Task: estimate the r2SCAN result for CsCu3S2 (P-3m1).
Answer: lattice constant a 5.311 Å and lattice constant c 6.707 Å

Q: What does r2SCAN give for VMo2C2 (R-3m)?
A: The lattice constant a is 2.971 Å, the lattice constant c is 21.63 Å, the density is 8.041 g/cm³, the mean distance to the nearest neighbour is 2.095 Å and the shortest distance between two atoms is 2.095 Å.

Q: What does PBEsol give for a slab model of the (100) surface of gold copper germanide (Au₂Cu₈Ge) (thickness ≈ 13 Å, indices referred to the ordered cell)?
A: The lattice constant a is 4.507 Å, the lattice constant b is 5.196 Å, the mean distance to the nearest neighbour is 2.516 Å and the height between the outermost atoms is 10.55 Å.

Task: estimate the r2SCAN result for indium replacing zinc in zinc titanium niobium oxide (ZnTiNb₂O₈) (P2, #3) (1/4 substitution).
Answer: lattice constant a 4.712 Å, lattice constant b 5.696 Å, lattice constant c 4.996 Å, mean distance from the doped site to its 4 nearest neighbours 2.113 Å and change in volume per atom 1.210 %

Task: estimate the r2SCAN result for calcium replacing strontium (site 1 of 2) in strontium gold phosphide (SrAuP) (P6̄m2, #187) (1/12 substitution).
Answer: lattice constant a 4.326 Å, lattice constant c 12.75 Å, mean distance from the doped site to its 12 nearest neighbours 3.252 Å and change in volume per atom -0.780 %

Task: estimate the r²SCAN+D3(BJ) result for zirconium tin platinum sulfide (ZrSnPtS₆) (P3m1, #156).
Answer: lattice constant a 3.620 Å and lattice constant c 16.95 Å

Q: What does r2SCAN give for the Sc-Ag-Cu compound Sc₆Ag₅Cu (Immm, #71)?
A: The lattice constant a is 4.793 Å, the lattice constant b is 6.770 Å and the lattice constant c is 14.37 Å.

Task: estimate the r2SCAN result for gold replacing copper (site 3 of 3) in Sr-Cu compound Sr₅Cu₃ (Fmmm, #69) (1/12 substitution).
Answer: lattice constant a 11.52 Å, lattice constant b 11.54 Å, lattice constant c 15.94 Å, mean distance from the doped site to its nearest neighbour 2.620 Å and change in volume per atom 0.267 %

Task: estimate the r2SCAN result for sulfur replacing tellurium (next to 1 Ag and 3 Ga) in silver gallium telluride (AgGaTe₂) (R3m, #160) (1/14 substitution).
Answer: lattice constant a 4.437 Å, lattice constant c 21.54 Å, mean distance from the doped site to its 4 nearest neighbours 2.523 Å and change in volume per atom -2.285 %

Q: What does r2SCAN give for titanium replacing tellurium in γ-TeO₂ (1/8 substitution)?
A: The lattice constant a is 4.507 Å, the lattice constant b is 5.026 Å, the lattice constant c is 8.757 Å, the mean distance from the doped site to its 4 nearest neighbours is 1.824 Å and the change in volume per atom is 3.958 %.

Task: estimate the r2SCAN result for phosphorus replacing arsenic in yttrium palladium arsenide (YPdAs) (P4/nmm, #129) (1/8 substitution).
Answer: lattice constant a 4.112 Å, lattice constant c 6.939 Å, mean distance from the doped site to its 9 nearest neighbours 2.818 Å and change in volume per atom -0.764 %

Task: estimate the r2SCAN result for bismuth replacing silicon (site 3 of 3) in magnesium silicide (Mg₉Si₅) (P6₃/m, #176) (1/10 substitution).
Answer: lattice constant a 7.208 Å, lattice constant c 12.45 Å, mean distance from the doped site to its 9 nearest neighbours 3.033 Å and change in volume per atom 3.209 %

Task: estimate the PBEsol result for Au substituting for Pd in ErPdSb (F-43m) (1 in 8).
Answer: lattice constant a 6.531 Å, mean distance from the doped site to its 8 nearest neighbours 2.874 Å and change in volume per atom 0.887 %

Task: estimate the r2SCAN result for arsenic replacing selenium in copper gallium aluminum selenide (Cu₂GaAlSe₄) (I4̄2m, #121) (1/16 substitution).
Answer: lattice constant a 5.529 Å, lattice constant c 11.35 Å, mean distance from the doped site to its 4 nearest neighbours 2.367 Å and change in volume per atom 0.039 %

Q: What does r²SCAN+rVV10 give for palladium replacing germanium in orthorhombic CuGeO₃ (Pmma, #51) (25% Pd-doped) (remark: not the ground state)?
A: The lattice constant a is 7.900 Å, the lattice constant b is 2.947 Å, the lattice constant c is 4.885 Å and the change in volume per atom is -2.790 %.

Task: estimate the r2SCAN result for arsenic replacing sulfur (next to 2 S) in sodium thallium sulfide (NaTlS₃) (Cm, #8) (1/18 substitution).
Answer: lattice constant a 8.674 Å, lattice constant b 7.102 Å, lattice constant c 4.559 Å, mean distance from the doped site to its 2 nearest neighbours 2.219 Å and change in volume per atom 1.204 %

Task: estimate the r2SCAN result for Ga4P3As (P2221).
Answer: lattice constant a 5.505 Å, lattice constant b 11.01 Å and lattice constant c 5.504 Å

Task: estimate the PBEsol result for a slab model of the (100) surface of Ta-Co-Ni compound TaCo₂Ni (roughly 9 angstroms thick).
Answer: lattice constant a 3.592 Å, lattice constant b 7.327 Å, mean distance to the nearest neighbour 2.473 Å and height between the outermost atoms 7.168 Å

Task: estimate the r2SCAN result for cadmium replacing silver in AgNO₃ (P2₁2₁2, #18) (1/8 substitution).
Answer: lattice constant a 3.935 Å, lattice constant b 6.482 Å, lattice constant c 5.145 Å, mean distance from the doped site to its 6 nearest neighbours 2.362 Å and change in volume per atom -0.302 %

Task: estimate the r2SCAN result for Mo substituting for Sb in double perovskite Ba2YSbO6 (Fm-3m) (1 in 4).
Answer: lattice constant a 8.427 Å, mean distance from the doped site to its 6 nearest neighbours 1.975 Å and change in volume per atom -0.242 %

Q: What does r2SCAN give for silicon replacing germanium in scandium nickel germanide (ScNi₉Ge₂) (P4/mmm, #123) (1/8 substitution)?
A: The lattice constant a is 3.595 Å, the lattice constant c is 10.59 Å, the mean distance from the doped site to its 12 nearest neighbours is 2.467 Å and the change in volume per atom is -0.457 %.

Q: What does r2SCAN give for copper replacing magnesium (site 2 of 3) in magnesium cadmium zinc sulfide (Mg₃CdZn₄S₈) (Cm, #8) (1/6 substitution)?
A: The lattice constant a is 26.48 Å, the lattice constant b is 3.888 Å, the lattice constant c is 6.782 Å, the mean distance from the doped site to its 4 nearest neighbours is 2.326 Å and the change in volume per atom is -1.446 %.

Q: What does r2SCAN give for MnNi3Se4 (P-43m)?
A: The lattice constant a is 5.322 Å.

Q: What does r2SCAN give for TaNi5PdAl (P4/mmm)?
A: The lattice constant a is 3.722 Å, the lattice constant c is 6.982 Å, the density is 10.43 g/cm³, the mean distance to the nearest neighbour is 2.522 Å, the mean distance from Pd to its 12 nearest neighbours is 2.619 Å and the mean distance from Ni to its 12 nearest neighbours is 2.571 Å.